We ran PBE+D3(BJ) on In2GaAlO6 [P-6m2] and found that its heat of formation is -2.1 eV atom⁻¹.
We ran r2SCAN on ordered PbZr0.5Hf0.5O3 [P4/mmm, no. 123] and found that its heat of formation is -2.8 eV atom⁻¹.
We ran PW91 on chalcopyrite copper gallium sulfide (Cc input geometry) (remark: doubtful: it includes the strain energy of another functional's geometry) and found that its heat of formation is -0.6 eV atom⁻¹.
We ran PBEsol on NaLaHf2O6 [P4/mmm, no. 123] and found that its heat of formation is -3.4 eV atom⁻¹.
We ran r2SCAN on W4Mo3 [C2/m] (remark: doubtful: it includes the strain energy of another functional's geometry) and found that its heat of formation is 0.0 eV atom⁻¹.
We ran PET-OMat-S (machine-learned potential) on Pb3Si [P63mc] and found that its heat of formation is 0.4 eV atom⁻¹.
When Ga4AsSb3 [Amm2] is calculated with PBE (remark: doubtful: it includes the strain energy of another functional's geometry), the heat of formation is -0.2 eV atom⁻¹.
We ran LDA on Ge4SiC3 [P3m1, no. 156] (remark: doubtful: it includes the strain energy of another functional's geometry) and found that its heat of formation is 0.8 eV atom⁻¹.
When NiAl2 [Fm-3m, no. 225] is calculated with PBEsol, the heat of formation is -0.4 eV atom⁻¹.
We ran r2SCAN on ordered In0.5Ga0.5Sb [R-3m, no. 166] and found that its heat of formation is 0.0 eV atom⁻¹.
When ordered In0.75Ga0.25Te0.5Se0.5 [F222, no. 22] is calculated with PET-MAD-S 1.6 (machine-learned potential), the heat of formation is -0.4 eV atom⁻¹.
We ran LAK on AlB2N3 [C2/m, no. 12] (remark: doubtful: it includes the strain energy of another functional's geometry) and found that its heat of formation is -1.1 eV atom⁻¹.
When HfZr2Ti2N5 [Immm] is calculated with PET-OMat-S (machine-learned potential), the heat of formation is -1.8 eV atom⁻¹.
When Ba3ZrTi2O9 [P4/mmm, no. 123] is calculated with PBEsol, the heat of formation is -3.3 eV atom⁻¹.
When HfIrSi2 [Pmn21, no. 31] is calculated with revPBE (remark: doubtful: it includes the strain energy of another functional's geometry), the heat of formation is -0.6 eV atom⁻¹.
When FeSbTe4 [P2/m, no. 10] is calculated with rev-vdW-DF2, the heat of formation is -0.1 eV atom⁻¹.
We ran SevenNet-l3i5 (machine-learned potential) on NaNbOH3 [P-1, no. 2] (remark: doubtful: it relaxed to a cell whose proportions differ from the given one's by over 8%) and found that its heat of formation is -0.6 eV atom⁻¹.
We ran PBE on TbSmNi17 [R3m, no. 160] and found that its heat of formation is -0.2 eV atom⁻¹.
We ran SCAN on TlGa3AlP5 [R3m, no. 160] (remark: doubtful: it includes the strain energy of another functional's geometry) and found that its heat of formation is -0.4 eV atom⁻¹.
When Ni2Cu3 [C2/m, no. 12] is calculated with optB88-vdW (remark: doubtful: it includes the strain energy of another functional's geometry), the heat of formation is 0.0 eV atom⁻¹.
When InB3N4 [C2/m, no. 12] is calculated with PET-OMAD-S (machine-learned potential) (remark: doubtful: it includes the strain energy of another functional's geometry), the heat of formation is -0.5 eV atom⁻¹.
We ran PBE+D3(BJ) on CaHgCl3 [R3c] (remark: doubtful: it includes the strain energy of another functional's geometry) and found that its heat of formation is -1.6 eV atom⁻¹.
When Pb2HfSnO6 [Fm-3m, no. 225] is calculated with MACE-MPA-0 (machine-learned potential), the heat of formation is -2.1 eV atom⁻¹.
When Cu4BN2Cl [P4/mmm, no. 123] is calculated with PET-MAD-S 1.6 (machine-learned potential), the heat of formation is 0.1 eV atom⁻¹.
When Ba2SbF [P4/mmm, no. 123] is calculated with PBEsol, the heat of formation is -2.1 eV atom⁻¹.
When Y2GeSiO7 [C2/m, no. 12] (C2/m atomic arrangement with 0% mixed pairs) is calculated with PBEsol, the heat of formation is -3.0 eV atom⁻¹.
We ran LDA on TiTaAl2 [Cmmm, no. 65] and found that its heat of formation is -0.3 eV atom⁻¹.
When Ca3ReH7 [P63/mmc, no. 194] is calculated with PBE, the heat of formation is -0.5 eV atom⁻¹.
We ran MACE-MPA-0 (machine-learned potential) on Hf3GeO8 [P4/mmm, no. 123] and found that its heat of formation is -3.0 eV atom⁻¹.
We ran PBEsol on CaPbZr2O6 [Pmm2, no. 25] (remark: doubtful: it includes the strain energy of another functional's geometry) and found that its heat of formation is -2.9 eV atom⁻¹.
When Er4PrCo6Sn11 [Cmmm, no. 65] is calculated with PBE, the heat of formation is -0.4 eV atom⁻¹.
We ran PBEsol+D3 on Zn2SeTe [P3m1] and found that its heat of formation is -0.5 eV atom⁻¹.